{"compound": "NaAlS2", "space_group": "R-3m", "system": "Ca_Na", "method": "a hydrogen-like model (on r2SCAN's band mass)", "remark": "a hydrogen-like estimate", "donor level below the CBM [eV]": 0.05, "trap depth of the deepest defect level, relative to the nearest band edge [eV]": 0.05}
{"compound": "rhombohedral Ba2BiTaO6", "system": "Ba_Bi", "method": "r2SCAN, against HSE06's band edges", "donor level below the CBM [eV]": 3.60}
{"compound": "La2ZnO4", "space_group": "I4/mmm", "system": "Sr_La", "method": "r2SCAN, against HSE06's band edges", "donor level below the CBM [eV]": 2.12}